r2SCAN+U gives the lead cadmium cobalt oxide PbCdCoO$_4$ [Imma, #74] an electron density of states mass of 0.27 m_e, an effective density of conduction states at 300 K of 3.6e+18 per cm³, a distance to the next conduction band of its spin of 2.05 eV, a hole mass of 2.7 m_e, a hole density of states mass of 5.3 m_e and an effective density of valence states at 300 K of 3e+20 per cm³.
r2SCAN+U gives the manganese tin molybdenum oxide MnSnMoO$_6$ [P4$_2$nm, #102] an electron density of states mass of 0.87 m_e, an effective density of conduction states at 300 K of 2e+19 per cm³, a distance to the next conduction band of its spin of 0.39 eV, a distance to the conduction bottom of the other spin of 1.28 eV, a hole mass of 7.4 m_e and a hole density of states mass of 7.7 m_e.
r2SCAN gives Ge$_7$Si$_9$ [Pm, #6] an electron density of states mass of 0.67 m_e, an effective density of conduction states at 300 K of 1.4e+19 per cm³, a distance to the next conduction band of 0.06 eV, a hole mass of 0.27 m_e, a hole density of states mass of 0.57 m_e and an effective density of valence states at 300 K of 1.1e+19 per cm³.
r2SCAN predicts that the copper gold fluoride CuAuF$_5$ [P$\bar{1}$, #2] has an electron density of states mass of 3.9 m_e, an effective density of conduction states at 300 K of 1.9e+20 per cm³, a distance to the next conduction band of its spin of 0.65 eV, a hole mass of 9.9 m_e, a hole density of states mass of 15 m_e and an effective density of valence states at 300 K of 1.4e+21 per cm³.
r2SCAN+rVV10 gives wurtzite indium monoantimonide an electron density of states mass of 0.016 m_e, an effective density of conduction states at 300 K of 5e+16 per cm³, a distance to the next conduction band of 0.38 eV, a hole mass of 0.48 m_e, a hole density of states mass of 0.75 m_e and an effective density of valence states at 300 K of 1.6e+19 per cm³. In the lab, InSb (phase not stated) shows a hole mass of 0.39 m_e (77 K).
r2SCAN+rVV10 predicts that C$_{18}$F$_{16}$ [P$\bar{1}$, #2] has an electron density of states mass of 21 m_e, an effective density of conduction states at 300 K of 2.4e+21 per cm³, a distance to the next conduction band of 1.48 eV, a hole mass of 11 m_e, a hole density of states mass of 9.8 m_e and an effective density of valence states at 300 K of 7.7e+20 per cm³.
r2SCAN+U predicts that the potassium lead manganese fluoride K$_3$PbMn$_2$F$_9$ [P$\bar{3}$m1, #164] has an electron density of states mass of 4.1 m_e, an effective density of conduction states at 300 K of 2.1e+20 per cm³, a distance to the next conduction band of its spin of 0.58 eV, a hole mass of 6.8 m_e, a hole density of states mass of 8.6 m_e and an effective density of valence states at 300 K of 6.3e+20 per cm³.
r2SCAN gives the potassium aluminum oxide KAl$_9$O$_{14}$ [P2$_1$/c, #14] an electron density of states mass of 0.43 m_e, an effective density of conduction states at 300 K of 7.2e+18 per cm³, a distance to the next conduction band of 2.17 eV, a hole mass of 5.6 m_e, a hole density of states mass of 7.1 m_e and an effective density of valence states at 300 K of 4.7e+20 per cm³.
r2SCAN+U+rVV10 predicts that FeTeCl7 [P1] has an electron density of states mass of 11 m_e, an effective density of conduction states at 300 K of 8.9e+20 per cm³, a distance to the next conduction band of its spin of 0.02 eV, a distance to the conduction bottom of the other spin of 0.04 eV, a hole mass of 4.4 m_e and a hole density of states mass of 6.1 m_e.
r2SCAN predicts that NaTbSiS4 [P21/m] has an electron density of states mass of 1.6 m_e, an effective density of conduction states at 300 K of 5.1e+19 per cm³, a distance to the next conduction band of 0.52 eV, a hole mass of 0.98 m_e, a hole density of states mass of 1.5 m_e and an effective density of valence states at 300 K of 4.7e+19 per cm³.
r2SCAN+rVV10 gives the potassium scandium plutonium telluride K$_4$ScPu$_3$Te$_8$ [R$\bar{3}$m, #166] an electron density of states mass of 15 m_e, an effective density of conduction states at 300 K of 1.5e+21 per cm³, a distance to the next conduction band of its spin of 0.00 eV, a distance to the conduction bottom of the other spin of 0.70 eV, a hole density of states mass of 13 m_e and an effective density of valence states at 300 K of 1.1e+21 per cm³.
r2SCAN+rVV10 predicts that the thallium neodymium terbium selenide Tl$_2$NdTbSe$_4$ [P2/m, #10] has an electron density of states mass of 1.2 m_e, an effective density of conduction states at 300 K of 3.4e+19 per cm³, a distance to the next conduction band of 0.10 eV, a hole mass of 0.28 m_e, a hole density of states mass of 0.29 m_e and an effective density of valence states at 300 K of 4e+18 per cm³.
r2SCAN+U gives SrV(BO$_3$)$_2$ [P$\bar{1}$, #2] an electron density of states mass of 6.8 m_e, an effective density of conduction states at 300 K of 4.4e+20 per cm³, a distance to the next conduction band of its spin of 0.02 eV, a hole mass of 8.0 m_e, a hole density of states mass of 10 m_e and an effective density of valence states at 300 K of 8.2e+20 per cm³.
r2SCAN predicts that Y3O3Te [R-3] has an electron density of states mass of 0.87 m_e, an effective density of conduction states at 300 K of 2e+19 per cm³, a distance to the next conduction band of 0.36 eV, a hole mass of 2.5 m_e, a hole density of states mass of 7.1 m_e and an effective density of valence states at 300 K of 4.7e+20 per cm³.
r2SCAN predicts that Li2SrAsH [Cmcm] has an electron density of states mass of 1.4 m_e, an effective density of conduction states at 300 K of 4.1e+19 per cm³, a distance to the next conduction band of 0.69 eV, a hole mass of 0.54 m_e, a hole density of states mass of 1.1 m_e and an effective density of valence states at 300 K of 3e+19 per cm³.
r2SCAN predicts that the silver phosphide Ag$_2$P$_7$ [C2/m, #12] has an electron density of states mass of 0.65 m_e, an effective density of conduction states at 300 K of 1.3e+19 per cm³, a distance to the next conduction band of 0.08 eV, a hole mass of 1.0 m_e, a hole density of states mass of 2.2 m_e and an effective density of valence states at 300 K of 8.1e+19 per cm³.
r2SCAN gives Ba2PbSi2O6(SO4) [Pnma] an electron density of states mass of 2.3 m_e, an effective density of conduction states at 300 K of 8.6e+19 per cm³, a distance to the next conduction band of 0.00 eV, a hole mass of 3.4 m_e, a hole density of states mass of 6.5 m_e and an effective density of valence states at 300 K of 4.1e+20 per cm³.
r2SCAN+U predicts that YScCr2O8 [F222] has an electron density of states mass of 5.4 m_e, an effective density of conduction states at 300 K of 3.2e+20 per cm³, a distance to the next conduction band of its spin of 0.32 eV, a distance to the conduction bottom of the other spin of 0.61 eV, a hole mass of 4.2 m_e and a hole density of states mass of 4.0 m_e.
r2SCAN+rVV10 gives the cesium neptunium zirconium selenide Cs$_2$Np$_2$ZrSe$_6$ [C2/m, #12] an electron density of states mass of 0.42 m_e, an effective density of conduction states at 300 K of 6.9e+18 per cm³, a distance to the next conduction band of its spin of 0.29 eV, a distance to the conduction bottom of the other spin of 0.27 eV, a hole mass of 0.67 m_e and a hole density of states mass of 0.92 m_e.
r2SCAN predicts that CsTl2LaF6 [R3] has an electron density of states mass of 1.4 m_e, an effective density of conduction states at 300 K of 4.2e+19 per cm³, a distance to the next conduction band of 0.73 eV, a hole mass of 5.4 m_e, a hole density of states mass of 5.6 m_e and an effective density of valence states at 300 K of 3.4e+20 per cm³.
r2SCAN+rVV10 predicts that the rubidium sodium neptunium selenide Rb$_3$NaNp$_2$Se$_6$ [C2/m, #12] has an electron density of states mass of 28 m_e, an effective density of conduction states at 300 K of 3.7e+21 per cm³, a distance to the next conduction band of its spin of 0.00 eV, a hole mass of 5.3 m_e, a hole density of states mass of 8.1 m_e and an effective density of valence states at 300 K of 5.8e+20 per cm³.
r2SCAN gives KCoIrS3 [P21/m] an electron density of states mass of 9.4 m_e, an effective density of conduction states at 300 K of 7.2e+20 per cm³, a distance to the next conduction band of its spin of 0.19 eV, a hole mass of 5.5 m_e, a hole density of states mass of 6.9 m_e and an effective density of valence states at 300 K of 4.6e+20 per cm³.
r2SCAN+rVV10 predicts that C16H12Mn3N2O16 [P-1] has an electron density of states mass of 5.8 m_e, an effective density of conduction states at 300 K of 3.5e+20 per cm³, a distance to the next conduction band of its spin of 0.11 eV, a hole mass of 50 m_e, a hole density of states mass of 12 m_e and an effective density of valence states at 300 K of 1.1e+21 per cm³.
r2SCAN+rVV10 predicts that the sodium strontium zinc antimonide Na$_2$SrZnSb$_2$ [Pmc2$_1$, #26] has an electron density of states mass of 0.11 m_e, an effective density of conduction states at 300 K of 9e+17 per cm³, a distance to the next conduction band of 0.59 eV, a hole mass of 0.42 m_e, a hole density of states mass of 0.92 m_e and an effective density of valence states at 300 K of 2.2e+19 per cm³.